First-principles data

Cl-covered Si(001)-2×1 with rebonded SB steps, reaction Ge2H6(g) + Cl* → GeH3* + GeH3Cl(g) (exchange with a surface group; the two bonds swap partners) at a surface Si atom that is rebonded to a step, 4.73 nm² cell; transition-state theory on HSE06-D3(BJ)//r²SCAN+rVV10 with a ωB97M-V cluster correction (remark: not checked against measurements); log10 of the rate constant of crossing the barrier in s⁻¹ (from the adsorbed state, 800 °C): 1.4; log10 of the rate constant of crossing the barrier in s⁻¹ (from the adsorbed state, 1000 °C): 3.1
otherwise H-covered Si(001)-2×1, reaction SiH2Cl2(g) → SiH2Cl* + Cl* (dissociative adsorption; SiH2Cl goes to the Si atom and Cl to the Ge atom) at neighbouring atoms of two dimers in one row (bare Si and bare Ge), 2.36 nm² cell; transition-state theory on r²SCAN+rVV10 (remark: this method missed its lab check on barriers); log10 of the rate constant of crossing the barrier in s⁻¹ (from the adsorbed state, 800 °C): 10.9; log10 of the rate constant of crossing the barrier in s⁻¹ (from the adsorbed state, 1000 °C): 11.0
amorphous SiO2 with 4.1 OH per nm², etch step (*O)2SiCl2 + HCl(g) + H2O(g) → (*O)SiCl3 + *OH + H2O(g) (HCl breaking the Si-O back bond, with H2O as the proton's relay; once the site has reacted with 1 HCl), at the Si that starts bonded to O at 1.60, O at 1.61, Cl at 2.02 and Cl at 2.04 Å, whose 1.61 Å bond breaks, 1.45 nm² cell; transition-state theory on HSE06-D3(BJ)//r²SCAN+rVV10 with a CCSD(T) cluster correction (remark: r2SCAN+rVV10 missed its lab check on barriers; one patch of a glass that a learned potential made; one site of one small amorphous model; the products lie above the transition state; the surface is metastable, as it has a lower form); log10 of the rate constant of crossing the barrier in s⁻¹ (from the adsorbed state, 25 °C): -7.6; log10 of the rate constant of crossing the barrier in s⁻¹ (from the adsorbed state, 250 °C): 0.7; log10 of the rate constant of crossing the barrier in s⁻¹ (from the adsorbed state, 600 °C): 5.0